| formula | case | theory | remark | result |
|---|---|---|---|---|
| bare Ta(110) surface | surface Ta atom (bonded to 10 Ta, and to 2 F and S of the adsorbate; 0.1 Å above the adsorbate-free surface's top heavy atom) beside reacted SF6 (split into FS (on Ta) and 5 × F (on Ta)), areal coverage of 0.81 per square nanometer | PBEsol ΔSCF on r²SCAN+rVV10 geometries | its lab check passed, but had no case like this; other products may be lower | binding energy of the Ta 4f7/2 photoemission line (zero at the Fermi level, calibrated using one measured line) 22.68 eV; Ta 4f7/2 BE shift from the substrate signal 1.12 eV |
| distorted cubic TaN(100) without adsorbates | surface Ta atom (bonded to 5 N, and to F of the adsorbate; 0.5 Å below the adsorbate-free surface's top heavy atom) beside reacted CH3F (split into CH3 (on Ta) and F (on Ta)), areal coverage of 0.65 per square nanometer | RPBE ΔSCF on r²SCAN+rVV10 geometries | its lab check passed, but had no case like this; the thin slab distorts; the surface is metastable, as it has a lower form; the slab is probably too thin, so it may be 0.4 eV off; its calibration, in a metal, may not carry over; other products may be lower | binding energy of the Ta 4f7/2 photoemission line (zero at the Fermi level, calibrated using one measured line) 24.24 eV |